## Y2IrPd3Ga4 (space group P-4m2, tetragonal)
DFT-r2SCAN results
principal component of the electric field gradient at the yttrium site: 1.67 ×10²¹ V/m²
EFG asymmetry parameter η at the Y site: 0.90

## BaLaMg2 (space group Pmm2, orthorhombic)
DFT-r2SCAN results
mean atoms-in-molecules (AIM) basin volume for Ba: 33.4 Å3
mean atoms-in-molecules (AIM) basin volume for La: 35.8 Å3
mean atoms-in-molecules (AIM) basin volume for Mg: 35.8 Å3

## TlFe3F9 (space group Amm2)
r2SCAN+U shifted to the HSE06 gap results
n (E ∥ a, λ = 589 nm): 1.69
n (E ∥ b, λ = 589 nm): 1.79
index of refraction for c-polarized light (589 nm): 1.71

## Ti2TaZn3 (space group P4/mmm, tetragonal)
DFT-r2SCAN results
⟨ε2^inter⟩ (800–2500 nm): 25

## PtSc6Se3S2 (space group C2/m, monoclinic)
DFT-r2SCAN results
unscreened free-carrier plasma energy ħω_p: 2.57 eV
lowest bare plasma energy over all polarisations: 1.96 eV
lowest-energy plasmon: 17.88 eV
negative of the ratio of the real to the imaginary part of the permittivity at 633 nm: 0.28
opaque-surface solar absorptance α_sol: 50 %
luminous transmittance T_lum for a 10 nm thin film: 56 %

## La2Au6Ga (space group P-3m1, trigonal)
DFT-r2SCAN results
orbital-resolved DOS at EF for La 5d (eV⁻¹ per La atom): 0.68
orbital-resolved DOS at EF for La 4f (eV⁻¹ per La atom): 0.096
orbital-resolved DOS at EF for Au 5d (eV⁻¹ per Au atom): 0.067
orbital-resolved DOS at EF for Ga 4s (eV⁻¹ per Ga atom): 0.11
orbital-resolved DOS at EF for Ga 4p (eV⁻¹ per Ga atom): 0.44

## CuPSe4 (space group C2/c, monoclinic)
r2SCAN+rVV10 results
density of states effective mass for electrons: 3.1 mₑ
effective conduction band density of states (300 K): 1.4e+20 per cm³
energy separation between the two lowest conduction bands: 0.01 eV
mh: 1.9 mₑ
density-of-states mass md* for holes: 3.7 mₑ
effective density of states for holes at T = 300 K: 1.8e+20 per cm³

## Rb3AuI2 (space group Immm, orthorhombic)
r2SCAN+rVV10 results
formation energy: -1.18 eV atom⁻¹

## Th2In (space group I4/mcm, tetragonal)
DFT-r2SCAN results
C11: 103 GPa
C12: 53.6 GPa
C13: 52.8 GPa
C33: 91.8 GPa
C44: 36.5 GPa
C66: 24.7 GPa

## Y2AgAuS4 (space group P-6m2, hexagonal)
r2SCAN+rVV10 results
occupied S 3p band center relative to the valence band maximum: -2.36 eV

## Co21In2B6 (space group Fm-3m)
DFT-r2SCAN results
mean atomic volume: 10.1 Å³ per atom

## KPd2O3 (space group R-3m, rhombohedral)
DFT-HSE06 results
theoretical minimum direct band gap: 2.10 eV
theoretical band gap with SOC: 1.71 eV
theoretical minimum vertical band gap in the presence of SOC: 2.09 eV

## CaPd8Ga4 (space group I4/mmm, tetragonal)
DFT-r2SCAN results
mean atoms-in-molecules (AIM) basin volume for Ca: 12.8 Å3
mean atoms-in-molecules (AIM) basin volume for Pd: 17.8 Å3
mean atoms-in-molecules (AIM) basin volume for Ga: 12.4 Å3

## Y3IrAu2Zn3 (space group P-62m, hexagonal)
DFT-r2SCAN results
C11: 128 GPa
C12: 77.7 GPa
C13: 85.5 GPa
C33: 120 GPa
C44: 38.9 GPa

## La3PTe2 (space group P-3m1, trigonal)
r2SCAN+rVV10 results
real permittivity ε′ at 633 nm: 3.6
dielectric loss factor ε″ at 633 nm wavelength: 2.0

## Y5Pt2Ge5 (space group C2/m)
DFT-r2SCAN results
mean atoms-in-molecules (AIM) basin volume for Y: 16.0 Å3
mean atoms-in-molecules (AIM) basin volume for Pt: 25.6 Å3
mean atoms-in-molecules (AIM) basin volume for Ge: 26.6 Å3

## MgMnAlS4 (space group Imma, orthorhombic)
DFT-r2SCAN results
plasma frequency: 1.54 eV
rms band velocity at the Fermi level: 2.81 ×10⁵ m/s
ρ0λ product: 62.7 ×10⁻¹⁶ Ω m²
minimum plasma energy ħω_p: 1.31 eV
Drude plasma energy (maximum over directions): 1.80 eV
ρ0λ along the best axis: 50.6 ×10⁻¹⁶ Ω m²

## CaTiSe3 (space group P63/mmc)
r2SCAN+rVV10 results
absorption cross section per particle volume (C_abs/V) for a small sphere immersed in water, 400 to 700 nm: 14 μm²/μm³
absorption cross section per particle volume (C_abs/V) for a small sphere immersed in water, 700 to 1350 nm: 6.8 μm²/μm³

## Mg2Rh3Ga (space group Cmmm, orthorhombic)
DFT-r2SCAN results
plasma frequency: 6.00 eV
rms band velocity at the Fermi level: 7.47 ×10⁵ m/s
ρ0λ product: 10.4 ×10⁻¹⁶ Ω m²
minimum plasma energy ħω_p: 5.81 eV
Drude plasma energy (maximum over directions): 6.32 eV
ρ0λ along the best axis: 9.10 ×10⁻¹⁶ Ω m²

## KMgVBr6 (space group C2/c, monoclinic)
r2SCAN+U+rVV10 results
principal component of the electric field gradient at the potassium site: -0.81 ×10²¹ V/m²
EFG asymmetry parameter η at the K site: 0.19
K NQCC (absolute value): 1.19 MHz
maximum potassium nuclear quadrupole resonance (NQR) frequency: 0.596 MHz
principal component of the electric field gradient at the magnesium site: 0.145 ×10²¹ V/m²
EFG asymmetry parameter η at the Mg site: 0.58

## La3CdAlS7 (space group P63, hexagonal)
DFT-r2SCAN results
bulk modulus K: 58 GPa

## RbBa2ReO6 (space group P21/c, monoclinic)
DFT-r2SCAN results
principal component of the electric field gradient at the rubidium site: -4.59 ×10²¹ V/m²
EFG asymmetry parameter η at the Rb site: 0.75
Rb NQCC (absolute value): 14.8 MHz
maximum rubidium nuclear quadrupole resonance (NQR) frequency: 8.08 MHz
principal component of the electric field gradient at the barium site: -9.09 ×10²¹ V/m²
EFG asymmetry parameter η at the Ba site: 0.76

## TiMoGa (space group I4/mmm, tetragonal)
DFT-r2SCAN results
orbital-resolved DOS at EF for Ti 3d (eV⁻¹ per Ti atom): 0.87
orbital-resolved DOS at EF for Mo 4d (eV⁻¹ per Mo atom): 0.43
orbital-resolved DOS at EF for Ga 4s (eV⁻¹ per Ga atom): 0.011
orbital-resolved DOS at EF for Ga 4p (eV⁻¹ per Ga atom): 0.17

## Ho3Pd2Ga9 (space group Immm, orthorhombic)
DFT-r2SCAN results
occupation n_5d per Ho atom: 2.2
centroid of the occupied Ho 5d PDOS (EF = 0): -3.11 eV
occupation n_4d per Pd atom: 9.2
centroid of the occupied Pd 4d PDOS (EF = 0): -4.00 eV
occupation n_4s per Ga atom: 1.0
centroid of the occupied Ga 4s PDOS (EF = 0): -7.54 eV